Relaxed structures from a DFT study of interstitial O near the interface of amorphous HfO2 on amorphous In3GaZn2O8

They can include metastable forms and reference structures, such as a clean host or a free molecule. Learned potentials proposed many of the starting structures, and made any amorphous part.

A periodic cell (Ga10Hf40In30O161Zn20), relaxed in r2SCAN:
261
Lattice="11 0 0 0 11 0 0 0 26.6804" pbc="T T T"
O 5.387 3.387 0.123
In 1.716 9.251 0.299
O 4.277 5.779 0.367
O 5.166 10.852 0.408
Zn 5.973 1.632 0.672
Ga 0.824 4.108 0.748
O 3.485 8.285 0.734
O 10.483 5.41 0.922
In 9.563 1.85 1.005
O 0.36 7.81 1.134
O 6.974 5.293 1.491
Zn 6.876 7.354 1.472
O 7.398 9.69 1.506
O 8.828 7.343 1.58
In 9.621 9.382 1.794
In 1.943 1.006 1.924
O 0.542 2.603 1.863
O 0.708 10.259 1.903
O 1.898 5.066 2.008
In 4.857 9.518 2.008
Zn 5.606 3.955 2.084
In 3.631 6.516 2.166
In 8.841 5.267 2.374
Ga 0.7 6.477 2.416
O 9.247 0.386 2.489
O 6.4 2.136 2.546
O 3.524 2.238 2.462
Zn 7.274 0.265 2.678
O 9.123 3.201 2.779
O 5.368 7.614 2.782
O 3.139 10.45 2.894
O 2.079 7.386 3.284
Zn 2.99 3.811 3.368
O 4.603 4.991 3.414
Zn 4.301 0.987 3.744
O 10.489 5.921 3.676
In 1.55 9.313 3.706
O 5.712 10.621 3.673
O 10.26 9.095 3.894
Zn 7.672 2.53 3.954
In 10.972 3.4 3.991
O 0.652 1.32 4.279
O 7.906 5.619 4.287
In 9.944 0.134 4.539
In 5.783 6.486 4.626
In 9.242 7.38 4.697
O 7.969 0.657 4.898
O 1.814 3.941 4.858
O 7.269 8.054 4.887
In 6.604 9.863 5.426
O 3.495 1.307 5.453
O 7.044 3.09 5.695
O 9.778 3.664 5.663
O 3.835 6.882 5.665
O 1.857 9.275 5.76
Ga 8.081 4.649 5.895
In 1.54 1.24 6.218
In 2.598 5.268 6.261
O 6.292 5.484 6.383
O 4.74 9.671 6.44
O 10.675 0.051 6.526
Ga 3.349 8.43 6.531
O 9.895 7.953 6.575
Ga 4.231 0.405 6.88
In 7.625 1.419 6.932
Zn 5.482 3.575 6.894
Zn 0.333 9.182 6.979
O 7.506 10.351 7.234
O 5.561 1.546 7.405
O 3.8 4.205 7.527
O 8.8 5.325 7.483
O 0.992 5.546 7.492
In 10.563 3.988 7.682
O 2.712 0.332 7.895
O 0.84 2.279 7.933
Ga 9.131 7.07 7.956
O 9.057 2.314 8.087
Zn 6.354 6.063 8.182
O 2.831 8.079 8.275
In 10.311 0.576 8.564
O 6.322 4.068 8.814
O 7.517 7.569 8.756
O 0.497 9.759 8.867
Zn 1.452 6.727 8.99
In 7.021 9.694 9.124
Zn 2.133 1.939 9.349
O 10.398 7.022 9.299
Zn 5.405 1.3 9.411
In 2.64 9.809 9.501
In 4.308 4.454 9.577
O 4.952 10.371 9.611
O 7.271 1.168 9.724
O 9.056 10.021 9.749
In 8.005 3.338 9.758
O 10.032 4.234 9.807
O 5.266 6.426 9.827
O 3.985 2.433 9.894
O 2.642 5.644 10.24
Ga 10.511 8.794 10.263
O 10.431 1.202 10.518
O 2.311 0.452 10.737
O 1.331 8.005 10.713
Ga 9.788 5.902 10.786
In 7.002 7.064 11.008
In 3.746 7.206 11.087
O 1.652 2.96 11.195
O 7.992 5.253 11.169
O 6.637 9.095 11.188
In 8.537 0.555 11.265
O 9.154 7.654 11.344
In 10.602 3.031 11.591
O 3.527 9.155 11.617
Ga 5.136 10.127 11.579
Zn 0.763 0.381 11.843
O 8.489 2.684 11.773
In 3.555 1.916 11.934
O 4.056 4.074 12.085
In 2.027 4.79 12.112
O 10.805 9.69 12.081
O 5.428 0.889 12.245
O 10.864 5.238 12.181
O 5.378 6.77 12.538
In 1.351 8.352 12.788
Zn 8.05 4.212 12.901
In 9.132 8.79 13.109
O 8.08 10.697 13.063
O 10.812 1.501 13.151
O 2.571 6.587 13.206
Ga 4.981 5.107 13.255
O 2.603 0.988 13.571
O 5.205 9.85 13.681
O 6.396 4.102 13.797
O 10.714 7.509 13.881
O 1.225 3.924 13.961
Zn 5.866 8.042 13.987
O 7.717 7.692 14.068
Hf 6.356 0.422 14.219
Zn 3.378 10.362 14.333
O 9.2 4.597 14.409
Hf 10.98 5.595 14.378
Zn 9.768 0.709 14.67
Hf 1.174 2.027 14.685
O 2.236 8.77 14.685
O 4.311 5.295 14.994
O 5.198 1.934 15.093
Hf 3.137 6.987 15.344
O 8.07 0.456 15.408
O 0.471 10.936 15.38
Zn 8.289 6.713 15.566
O 10.424 2.42 15.66
O 4.895 7.974 15.677
Hf 5.81 3.904 15.765
O 1.492 5.909 15.839
O 2.456 2.37 16.224
O 5.844 10.759 16.173
O 10.002 5.961 16.254
O 3.11 10.717 16.289
O 7.475 2.821 16.384
Hf 9.257 3.866 16.42
O 6.933 5.466 16.375
Hf 1.359 9.737 16.664
Hf 4.33 1.205 16.838
O 7.643 7.958 17.041
Hf 5.811 8.942 17.2
Hf 7.789 0.936 17.325
O 4.633 3.422 17.338
O 2.506 7.828 17.294
O 10.802 8.298 17.37
O 0.148 4.118 17.581
Hf 0.651 6.428 17.655
O 9.481 10.695 17.662
Hf 2.032 3.324 17.904
O 9.249 2.094 18.235
O 8.63 4.662 18.201
O 5.931 1.28 18.298
Hf 7.075 6.029 18.338
Hf 9.044 8.818 18.328
O 5.305 7.392 18.428
O 4.491 9.908 18.528
O 7.228 10.04 18.527
O 1.291 10.672 18.476
O 3.361 1.881 18.675
O 2.192 5.189 18.723
O 0.898 2.143 19.113
Hf 10.49 0.572 19.224
O 5.982 4.819 19.337
Hf 5.235 3.005 19.412
Hf 10.061 3.691 19.413
Hf 3.597 8.151 19.353
O 10.683 5.881 19.494
O 8.344 7.2 19.477
O 1.482 7.729 19.737
O 10.008 9.483 20.003
Hf 5.915 10.71 20.038
Hf 2.496 0.672 20.087
O 6.844 2.436 20.442
Hf 1.521 5.789 20.637
O 4.524 1.05 20.727
O 9.828 1.951 20.686
O 8.725 4.524 20.706
O 3.615 6.598 20.674
O 2.726 9.707 20.737
O 5.105 9.052 20.909
O 0.632 0.187 21.012
O 0.482 3.997 21.035
O 4.293 3.686 21.126
Hf 9.291 6.37 21.128
Hf 0.708 9.073 21.194
O 7.335 10.681 21.406
O 2.291 1.928 21.706
Hf 7.491 3.493 21.928
O 0.097 6.987 21.877
Hf 0.296 2.159 22.078
O 7.992 7.617 22.066
Hf 4.373 5.488 22.233
O 6.391 5.183 22.368
O 2.239 5.622 22.533
Hf 4.175 2.161 22.597
Hf 3.926 9.105 22.579
Hf 8.212 9.514 22.657
O 1.977 8.539 22.818
O 10.231 9.384 22.81
O 4.187 0.015 23.121
O 8.83 5.404 23.051
O 6.214 2.322 23.156
O 8.919 2.612 23.186
O 4.87 7.338 23.246
O 4.017 4.04 23.628
O 0.552 0.698 23.757
O 0.368 3.272 23.82
Hf 7.194 6.59 23.77
Hf 1.354 6.852 23.839
O 8.634 10.901 24.242
O 7.28 8.638 24.258
O 2.931 1.766 24.356
Hf 7.554 1.663 24.534
Hf 9.66 4.247 24.511
Hf 10.508 10.224 24.704
O 3.755 9.117 24.829
O 6.152 0.154 24.859
O 10.903 5.923 24.904
O 5.718 5.749 25.016
O 2.817 6.261 25.031
Hf 4.12 0.036 25.248
O 4.088 2.148 25.212
Hf 0.978 1.948 25.32
O 7.934 3.507 25.33
O 0.586 8.499 25.26
O 8.376 6.212 25.483
Hf 4.473 7.351 25.641
Hf 3.92 4.294 25.651
Hf 7.222 9.859 26.098
O 10.717 0.586 26.225
O 10.47 3.172 26.207
O 2.115 3.531 26.224
O 9.255 9.145 26.222
Zn 6.896 4.804 26.318
Hf 9.998 7.108 26.365
O 2.35 0.293 26.452
O 6.095 8.204 26.541
O 7.807 1.084 26.608

A periodic cell (Ga10Hf40In30O161Zn20, charge -1, net moment 1 μB), relaxed in r2SCAN:
261
Lattice="11 0 0 0 11 0 0 0 26.6804" pbc="T T T"
In 1.765 9.267 0.223
O 4.24 5.769 0.3
O 5.251 10.856 0.408
O 5.388 3.581 0.469
Zn 5.971 1.691 0.694
Ga 0.891 4.077 0.72
O 3.503 8.272 0.726
In 9.621 1.831 0.937
O 10.555 5.402 0.934
O 0.443 7.792 1.099
Zn 6.946 7.437 1.537
O 7.006 5.357 1.587
O 8.907 7.34 1.599
O 7.434 9.628 1.555
In 9.676 9.39 1.777
In 1.974 0.988 1.907
O 0.588 2.598 1.871
O 0.751 10.233 1.881
O 1.956 5.035 2.006
In 4.867 9.517 1.971
In 3.678 6.495 2.131
Zn 5.779 3.988 2.36
In 8.912 5.27 2.377
Ga 0.75 6.452 2.386
O 9.284 0.397 2.467
O 3.552 2.201 2.49
Zn 7.301 0.251 2.636
O 6.461 2.126 2.577
O 9.167 3.2 2.756
O 5.374 7.623 2.803
O 3.168 10.43 2.905
Zn 3.013 3.795 3.341
O 2.126 7.344 3.287
O 4.611 5.012 3.497
O 10.55 5.918 3.68
In 1.589 9.272 3.677
O 5.743 10.617 3.663
Zn 4.313 0.95 3.763
O 10.302 9.088 3.886
Zn 7.781 2.483 3.962
In 0.012 3.388 3.967
O 0.681 1.312 4.28
O 7.95 5.627 4.292
In 9.987 0.12 4.52
In 5.797 6.521 4.648
In 9.281 7.377 4.681
O 8.019 0.645 4.904
O 1.848 3.917 4.856
O 7.305 8.055 4.905
In 6.624 9.868 5.41
O 3.52 1.302 5.471
O 9.802 3.646 5.645
O 7.068 3.082 5.677
O 3.863 6.889 5.701
O 1.874 9.266 5.747
Ga 8.105 4.641 5.88
In 1.561 1.24 6.213
In 2.618 5.264 6.235
O 6.315 5.474 6.378
O 4.763 9.669 6.449
O 10.695 0.048 6.524
Ga 3.36 8.44 6.539
O 9.915 7.949 6.568
Ga 4.253 0.401 6.896
In 7.643 1.415 6.921
Zn 5.5 3.572 6.875
Zn 0.351 9.182 6.968
O 7.514 10.349 7.229
O 5.583 1.55 7.409
O 3.817 4.2 7.511
O 8.822 5.316 7.47
O 1.012 5.537 7.477
In 10.579 3.982 7.667
O 2.726 0.326 7.9
O 0.852 2.275 7.929
Ga 9.136 7.065 7.939
O 9.069 2.311 8.08
Zn 6.361 6.056 8.175
O 2.837 8.081 8.282
In 10.321 0.571 8.556
O 7.523 7.563 8.744
O 6.33 4.064 8.81
O 0.503 9.753 8.864
Zn 1.455 6.722 8.974
In 7.028 9.691 9.115
Zn 2.137 1.935 9.349
O 10.399 7.016 9.287
Zn 5.42 1.308 9.416
In 2.645 9.81 9.502
In 4.31 4.449 9.559
O 4.967 10.377 9.602
O 7.284 1.167 9.727
In 8.014 3.331 9.748
O 9.06 10.018 9.743
O 10.037 4.228 9.798
O 5.266 6.421 9.818
O 3.99 2.431 9.893
O 2.641 5.632 10.226
Ga 10.51 8.787 10.253
O 10.433 1.2 10.51
O 2.309 0.451 10.738
O 1.322 7.989 10.71
Ga 9.785 5.897 10.772
In 6.996 7.058 11.003
In 3.737 7.197 11.077
O 1.647 2.955 11.186
O 7.989 5.248 11.16
O 6.644 9.091 11.181
In 8.547 0.549 11.268
O 9.149 7.647 11.333
In 10.6 3.028 11.592
O 3.53 9.152 11.58
Ga 5.139 10.121 11.57
Zn 0.761 0.374 11.844
O 8.488 2.681 11.768
In 3.55 1.914 11.934
O 4.047 4.069 12.086
In 2.019 4.784 12.103
O 10.794 9.684 12.069
O 5.422 0.888 12.238
O 10.857 5.237 12.169
O 5.368 6.77 12.529
In 1.33 8.337 12.778
Zn 8.034 4.205 12.894
O 10.786 1.487 13.142
In 9.117 8.781 13.1
O 8.078 10.693 13.068
O 2.561 6.578 13.186
Ga 4.965 5.111 13.254
O 2.586 0.979 13.561
O 5.19 9.841 13.658
O 6.384 4.114 13.796
O 1.196 3.904 13.939
O 10.696 7.5 13.871
Zn 5.847 8.036 13.994
O 7.701 7.683 14.06
Hf 6.334 0.42 14.219
Zn 3.366 10.355 14.327
O 9.191 4.572 14.399
Hf 10.959 5.581 14.368
Zn 9.741 0.694 14.674
Hf 1.146 2.011 14.679
O 2.225 8.768 14.653
O 4.29 5.298 14.988
O 5.184 1.942 15.078
Hf 3.106 6.988 15.34
O 8.036 0.472 15.411
O 0.442 10.916 15.361
Zn 8.267 6.729 15.579
O 10.406 2.409 15.662
O 4.867 7.972 15.677
Hf 5.791 3.916 15.768
O 1.467 5.883 15.82
O 5.798 10.746 16.145
O 2.434 2.383 16.2
O 9.978 5.963 16.235
O 3.078 10.718 16.276
O 7.453 2.835 16.382
Hf 9.24 3.866 16.42
O 6.904 5.481 16.377
Hf 1.335 9.724 16.663
Hf 4.297 1.214 16.816
O 7.612 7.97 17.038
O 2.439 7.825 17.238
Hf 5.776 8.947 17.207
Hf 7.758 0.953 17.332
O 4.603 3.434 17.328
O 10.762 8.3 17.365
O 0.12 4.131 17.571
Hf 0.632 6.435 17.644
O 9.444 10.707 17.66
Hf 2 3.334 17.886
O 9.218 2.11 18.23
O 8.613 4.679 18.194
O 5.884 1.281 18.26
Hf 7.051 6.033 18.347
Hf 9.013 8.826 18.335
O 5.285 7.395 18.438
O 4.462 9.909 18.532
O 7.191 10.053 18.522
O 1.258 10.68 18.451
O 3.321 1.883 18.639
O 2.175 5.194 18.707
O 0.855 2.151 19.085
Hf 10.457 0.584 19.216
O 5.973 4.802 19.331
Hf 5.19 2.998 19.41
Hf 10.037 3.713 19.416
Hf 3.617 8.165 19.437
O 10.669 5.903 19.482
O 8.317 7.208 19.48
O 1.504 7.738 19.74
O 10.007 9.483 19.982
Hf 5.883 10.724 20.047
Hf 2.466 0.666 20.052
O 6.827 2.392 20.374
Hf 1.517 5.791 20.634
O 4.48 1.062 20.683
O 9.786 1.97 20.692
O 8.697 4.539 20.715
O 3.625 6.581 20.698
O 2.696 9.73 20.749
O 5.058 9.049 20.917
O 0.6 0.194 20.983
O 0.463 4.012 21.008
O 4.265 3.711 21.121
Hf 9.271 6.385 21.145
Hf 0.69 9.082 21.2
O 7.307 10.647 21.398
O 2.249 1.951 21.634
Hf 7.451 3.445 21.891
O 0.093 7 21.855
Hf 0.28 2.154 22.06
O 7.966 7.625 22.073
Hf 4.37 5.47 22.272
O 6.396 5.159 22.376
O 2.226 5.606 22.532
Hf 4.077 2.15 22.607
Hf 3.91 9.128 22.647
Hf 8.177 9.53 22.707
O 1.968 8.555 22.827
O 10.193 9.388 22.794
O 6.151 2.262 23.031
O 4.195 0.043 23.072
O 8.867 5.437 23.079
O 8.796 2.654 23.248
O 4.885 7.354 23.286
O 0.504 0.697 23.69
O 4.044 4.004 23.655
O 0.355 3.267 23.784
Hf 7.231 6.559 23.791
Hf 1.327 6.853 23.831
O 7.37 8.565 24.321
O 8.621 10.952 24.251
O 2.998 1.748 24.376
Hf 9.637 4.208 24.546
Hf 7.356 1.697 24.594
Hf 10.472 10.265 24.696
O 6.189 10.95 24.744
O 10.908 5.902 24.915
O 3.808 9.224 24.856
O 5.746 5.705 25.027
O 2.808 6.364 24.992
Hf 4.179 0.225 25.213
Hf 1.134 1.933 25.217
O 0.565 8.506 25.233
O 5.271 2.213 25.478
O 7.938 3.49 25.465
O 8.406 6.168 25.532
Hf 4.477 7.367 25.601
Hf 4.079 4.165 25.677
Hf 7.222 9.833 26.113
O 10.841 0.584 26.202
O 10.572 3.169 26.192
O 2.237 3.508 26.236
O 9.28 9.156 26.25
Zn 6.962 4.891 26.404
Hf 10.049 7.112 26.365
O 2.448 0.316 26.495
O 7.81 1.023 26.635
O 6.102 8.172 26.575

A periodic cell (Ga10Hf40In30O161Zn20), relaxed in HSE06:
261
Lattice="11 0 0 0 11 0 0 0 26.6804" pbc="T T T"
O 4.34 5.774 0.285
In 1.748 9.274 0.253
O 5.268 10.724 0.433
O 3.488 8.271 0.7
Ga 0.79 4.066 0.765
Zn 6.236 1.351 0.871
O 10.486 5.389 0.904
In 9.69 1.766 0.983
O 0.389 7.809 1.125
O 6.981 5.235 1.467
Zn 6.911 7.359 1.502
O 8.857 7.304 1.57
O 7.478 9.633 1.556
In 9.677 9.352 1.784
In 2.015 0.984 1.901
O 0.607 2.565 1.897
O 0.77 10.24 1.902
O 1.913 5.066 1.962
In 4.846 9.483 2.026
In 3.654 6.494 2.081
Zn 5.694 3.923 2.159
In 8.862 5.235 2.35
Ga 0.725 6.468 2.404
O 9.321 0.362 2.503
O 3.571 2.209 2.505
O 6.459 2.169 2.552
Zn 7.384 0.107 2.842
O 9.197 3.187 2.767
O 5.365 7.591 2.773
O 3.166 10.424 2.921
O 2.128 7.367 3.239
Zn 2.989 3.821 3.318
O 4.61 4.996 3.368
O 10.492 5.94 3.646
In 1.578 9.269 3.684
O 5.722 10.594 3.708
Zn 4.275 0.938 3.812
Zn 7.778 2.498 3.947
O 10.281 9.067 3.882
In 10.998 3.36 4.016
O 7.913 5.596 4.26
O 0.652 1.316 4.353
In 9.993 0.087 4.552
In 5.763 6.462 4.617
In 9.241 7.358 4.67
O 1.822 3.998 4.803
O 8.011 0.604 4.879
O 7.261 8.022 4.876
O 3.476 1.256 5.514
In 6.576 9.797 5.466
O 7.067 3.054 5.67
O 9.786 3.66 5.656
O 3.827 6.856 5.682
O 1.843 9.243 5.74
Ga 8.081 4.628 5.871
In 1.533 1.148 6.269
In 2.587 5.242 6.263
O 6.293 5.451 6.352
Ga 3.325 8.405 6.534
O 4.722 9.639 6.458
O 10.662 10.998 6.547
O 9.885 7.902 6.554
Ga 4.234 0.369 6.937
In 7.621 1.394 6.906
Zn 5.495 3.55 6.893
Zn 0.32 9.135 6.982
O 7.478 10.342 7.234
O 5.57 1.527 7.401
O 3.815 4.209 7.513
O 8.788 5.29 7.468
O 0.993 5.487 7.505
In 10.552 3.947 7.676
O 2.709 0.276 7.932
O 0.83 2.237 7.935
Ga 9.125 7.028 7.941
O 9.051 2.268 8.061
Zn 6.359 6.022 8.167
O 2.781 8.07 8.264
In 10.286 0.545 8.575
O 7.509 7.544 8.728
O 6.321 4.049 8.813
O 0.46 9.733 8.872
Zn 1.441 6.693 8.997
In 7.022 9.657 9.123
O 10.379 6.994 9.293
Zn 5.419 1.306 9.423
Zn 2.117 1.909 9.369
In 2.594 9.764 9.529
In 4.294 4.44 9.556
O 5.006 10.375 9.586
In 8.004 3.316 9.748
O 7.281 1.212 9.751
O 10.007 4.204 9.79
O 5.253 6.392 9.823
O 9.027 10.017 9.755
O 3.977 2.43 9.895
O 2.644 5.628 10.25
Ga 10.482 8.772 10.265
O 10.412 1.182 10.519
O 2.3 0.422 10.75
O 1.296 8 10.717
Ga 9.768 5.877 10.775
In 6.979 7.03 10.987
In 3.754 7.16 11.12
O 1.633 2.943 11.187
O 7.981 5.242 11.161
O 6.625 9.048 11.177
In 8.524 0.561 11.273
O 9.134 7.635 11.326
O 3.549 9.123 11.528
Ga 5.14 10.109 11.549
In 10.595 3.011 11.582
O 8.499 2.685 11.773
Zn 0.74 0.362 11.85
In 3.543 1.901 11.927
O 4.028 4.049 12.108
In 2.014 4.764 12.106
O 10.776 9.668 12.083
O 5.404 0.87 12.228
O 10.852 5.212 12.158
O 5.379 6.739 12.54
In 1.297 8.304 12.781
Zn 8.023 4.193 12.902
O 8.049 10.683 13.045
In 9.095 8.775 13.078
O 10.802 1.497 13.154
O 2.572 6.577 13.165
Ga 4.951 5.089 13.268
O 2.6 0.996 13.565
O 5.182 9.846 13.664
O 6.373 4.1 13.805
O 1.209 3.915 13.941
O 10.674 7.476 13.851
Zn 5.846 8.039 13.982
O 7.704 7.731 14.097
Hf 6.336 0.416 14.208
Zn 3.356 10.358 14.329
O 9.18 4.581 14.41
Hf 10.951 5.566 14.357
O 2.214 8.767 14.634
Zn 9.764 0.725 14.7
Hf 1.168 2.018 14.679
O 4.297 5.307 15.001
O 5.197 1.938 15.096
Hf 3.106 7.001 15.336
O 8.045 0.49 15.392
O 0.468 10.947 15.387
Zn 8.272 6.733 15.58
O 10.429 2.44 15.664
O 4.867 7.98 15.678
Hf 5.8 3.918 15.774
O 1.466 5.899 15.803
O 2.445 2.379 16.217
O 9.989 5.962 16.233
O 5.832 10.768 16.168
O 3.097 10.719 16.285
O 7.461 2.839 16.399
Hf 9.245 3.871 16.43
O 6.92 5.479 16.387
Hf 1.35 9.744 16.681
Hf 4.313 1.221 16.831
O 7.622 7.967 17.063
O 2.43 7.837 17.232
Hf 5.79 8.953 17.199
Hf 7.763 0.952 17.317
O 4.621 3.423 17.334
O 10.766 8.309 17.38
O 0.127 4.141 17.584
Hf 0.625 6.434 17.615
O 9.448 10.72 17.668
Hf 2.01 3.344 17.888
O 9.234 2.119 18.23
O 8.633 4.696 18.203
O 5.91 1.293 18.298
Hf 7.071 6.048 18.347
Hf 9.02 8.842 18.346
O 5.298 7.427 18.448
O 4.479 9.929 18.527
O 7.2 10.059 18.522
O 1.267 10.701 18.472
O 3.34 1.911 18.662
O 2.166 5.21 18.695
O 0.88 2.173 19.11
Hf 10.467 0.607 19.217
O 5.975 4.825 19.317
Hf 5.213 3.021 19.422
Hf 10.049 3.722 19.42
Hf 3.633 8.202 19.434
O 10.691 5.928 19.497
O 8.339 7.22 19.491
O 1.528 7.776 19.78
O 10.01 9.523 19.994
Hf 5.883 10.746 20.029
Hf 2.47 0.721 20.079
O 6.819 2.441 20.448
Hf 1.537 5.818 20.619
O 3.636 6.569 20.627
O 4.489 1.078 20.714
O 9.806 1.992 20.69
O 8.708 4.548 20.713
O 2.701 9.78 20.768
O 5.04 9.08 20.918
O 0.608 0.235 20.995
O 0.472 4.038 21.026
O 4.287 3.732 21.127
Hf 9.306 6.383 21.129
Hf 0.697 9.126 21.194
O 7.301 10.661 21.389
O 2.269 1.977 21.694
Hf 7.469 3.498 21.934
O 0.116 7.016 21.884
Hf 0.288 2.188 22.07
O 8.043 7.654 22.079
Hf 4.407 5.55 22.207
O 6.422 5.244 22.346
O 2.265 5.685 22.526
Hf 4.114 2.206 22.626
Hf 3.885 9.22 22.631
Hf 8.205 9.568 22.682
O 1.954 8.623 22.844
O 10.224 9.408 22.799
O 4.191 0.127 23.138
O 8.884 5.415 23.064
O 6.174 2.359 23.158
O 4.756 7.433 23.239
O 8.855 2.667 23.253
O 4.053 4.1 23.613
O 0.562 0.709 23.711
O 0.393 3.278 23.812
Hf 7.289 6.606 23.759
Hf 1.314 6.912 23.789
O 8.653 10.962 24.229
O 7.318 8.634 24.275
O 3.139 1.903 24.523
Hf 7.46 1.731 24.627
Hf 9.675 4.226 24.552
Hf 10.504 10.265 24.692
O 6.209 0.082 24.842
O 5.75 5.878 24.931
O 10.932 5.932 24.898
O 3.821 9.29 24.858
O 2.807 6.348 25.027
Hf 1.151 1.926 25.236
Hf 4.203 0.258 25.264
O 0.602 8.519 25.25
O 7.968 3.531 25.456
Hf 3.696 4.482 25.525
O 8.421 6.209 25.481
Hf 4.518 7.466 25.573
O 5.539 2.183 25.913
Hf 7.251 9.83 26.117
O 10.905 0.546 26.212
O 10.542 3.103 26.201
O 2.094 3.578 26.237
O 9.293 9.142 26.227
Zn 6.868 4.924 26.257
Hf 10.035 7.108 26.366
O 2.476 0.324 26.522
O 5.236 3.46 26.519
O 7.971 0.958 26.631
O 6.133 8.165 26.563
